DFT results

Fe₂O(CO₃)₂ in P321 by r²SCAN+U → shear modulus 5.9 GPa, Young's modulus 15.0 GPa, Poisson ratio 0.27, density 2.09 g/cm³, hydrostatic bulk modulus 7.3 GPa, universal anisotropy index 4.9